Computed values

## tetragonal Ba2YCr3O8 in P4/mmm, no. 123
r2SCAN+U results
permittivity at 633 nm (ε1): 5.1
permittivity at 633 nm (ε2): 0.82

## tetragonal Sr2NiIn2Sn4 in I4/mmm, no. 139
DFT-r2SCAN results
permittivity at 633 nm (ε1): -15
permittivity at 633 nm (ε2): 23

## triclinic CdBiSb in P1, no. 1
r2SCAN+rVV10 results
permittivity at 633 nm (ε1): -20
permittivity at 633 nm (ε2): 25

## tetragonal Cu3GeSe4 in I-42m, no. 121
DFT-r2SCAN results
permittivity at 633 nm (ε1): 4.1
permittivity at 633 nm (ε2): 5.4

## CaNi2Ge in P63/mmc
DFT-r2SCAN results
permittivity at 633 nm (ε1): -2.4
permittivity at 633 nm (ε2): 9.8

## rhombohedral NiAlTe in R3m, no. 160
r2SCAN+rVV10 results
permittivity at 633 nm (ε1): 6.8
permittivity at 633 nm (ε2): 16

## orthorhombic Ca2Pd2Ga in Immm, no. 71
DFT-r2SCAN results
permittivity at 633 nm (ε1): -5.6
permittivity at 633 nm (ε2): 8.5

## NaZn13-type LaCu13
DFT-r2SCAN results
permittivity at 633 nm (ε1): -9.5
permittivity at 633 nm (ε2): 11

## tetragonal MgHf2Zr3 in P4/mmm, no. 123
DFT-r2SCAN results
permittivity at 633 nm (ε1): -4.5
permittivity at 633 nm (ε2): 22

## monoclinic Ag2Zn2Al3 in C2/m, no. 12
DFT-r2SCAN results
permittivity at 633 nm (ε1): -21
permittivity at 633 nm (ε2): 36

## trigonal HfZr3In2C2 in P3m1, no. 156
DFT-r2SCAN results
permittivity at 633 nm (ε1): 5.1
permittivity at 633 nm (ε2): 18

## orthorhombic BaAuAl2 in Cmcm, no. 63
DFT-r2SCAN results
permittivity at 633 nm (ε1): -0.56
permittivity at 633 nm (ε2): 13

## cubic Mn2Ru in Fd-3m, no. 227
DFT-r2SCAN results
permittivity at 633 nm (ε1): 4.8
permittivity at 633 nm (ε2): 35

## tetragonal CaSnSe2F in P4/nmm, no. 129
r2SCAN+rVV10 results
permittivity at 633 nm (ε1): 3.1
permittivity at 633 nm (ε2): 2.2

## cubic YScCuZn in F-43m, no. 216
DFT-r2SCAN results
permittivity at 633 nm (ε1): -3.3
permittivity at 633 nm (ε2): 11

## trigonal Mg3Ag4Zn2In2 in P-3m1, no. 164
DFT-r2SCAN results
permittivity at 633 nm (ε1): -15
permittivity at 633 nm (ε2): 32

## tetragonal CaPd4Zn8 in I4/mmm, no. 139
DFT-r2SCAN results
permittivity at 633 nm (ε1): -11
permittivity at 633 nm (ε2): 8.2

## hexagonal iridium(VI) oxide in P6_322, no. 182
DFT-r2SCAN results
permittivity at 633 nm (ε1): -4.9
permittivity at 633 nm (ε2): 12

## cubic BaAu in Fm-3m, no. 225
DFT-r2SCAN results
permittivity at 633 nm (ε1): -14
permittivity at 633 nm (ε2): 7.7

## Sc3Pt2Sn3 in P-62m
DFT-r2SCAN results
permittivity at 633 nm (ε1): -0.12
permittivity at 633 nm (ε2): 22

## full-Heusler Cu2MnIn
DFT-r2SCAN results
permittivity at 633 nm (ε1): -7.8
permittivity at 633 nm (ε2): 6.7

## orthorhombic Ti2MoSi6 in C222, no. 21
DFT-r2SCAN results
permittivity at 633 nm (ε1): 15
permittivity at 633 nm (ε2): 14

## tetragonal SrY4In5 in P4/mmm, no. 123
DFT-r2SCAN results
permittivity at 633 nm (ε1): -4.8
permittivity at 633 nm (ε2): 24

## tetragonal BaCu8P4 in I4/m, no. 87
DFT-r2SCAN results
permittivity at 633 nm (ε1): 6.7
permittivity at 633 nm (ε2): 11

## Zr2Nb2Ru in I4/mmm
DFT-r2SCAN results
permittivity at 633 nm (ε1): -0.79
permittivity at 633 nm (ε2): 26

## tetragonal La4Ga2N in I4/mmm, no. 139
DFT-r2SCAN results
permittivity at 633 nm (ε1): -0.41
permittivity at 633 nm (ε2): 15

## tetragonal Sc5Rh4Ga in P4/mmm, no. 123
DFT-r2SCAN results
permittivity at 633 nm (ε1): -4.5
permittivity at 633 nm (ε2): 12

## tetragonal Sc4AuIn3 in P4/mmm, no. 123
DFT-r2SCAN results
permittivity at 633 nm (ε1): 2.1
permittivity at 633 nm (ε2): 16

## tetragonal Sc2AgSn4 in I4/mmm, no. 139
DFT-r2SCAN results
permittivity at 633 nm (ε1): -5.8
permittivity at 633 nm (ε2): 25

## rhombohedral La4Se3 in R-3m, no. 166
r2SCAN+rVV10 results
permittivity at 633 nm (ε1): -1.6
permittivity at 633 nm (ε2): 4.8

## Y3NiRh in P21/m
DFT-r2SCAN results
permittivity at 633 nm (ε1): -0.29
permittivity at 633 nm (ε2): 20

## tetragonal MnZnGa2 in P4/mmm, no. 123
DFT-r2SCAN results
permittivity at 633 nm (ε1): -5.1
permittivity at 633 nm (ε2): 33